| crystal | space group | method | remark | energy of formation [eV/atom] |
|---|---|---|---|---|
| ZnPd2In | Fm-3m | RPA@r²SCAN | doubtful: it includes the strain energy of another functional's geometry | -0.61 |
| Au<sub>2</sub>SnSb | Pmc2<sub>1</sub> | HSE | doubtful: it includes the strain energy of another functional's geometry | -0.02 |
| PbGeTeO<sub>6</sub> | P312 | RPA@r²SCAN | - | -1.48 |
| CoWAs<sub>2</sub> | P6<sub>3</sub>/mmc | SOGGA11 | - | -0.29 |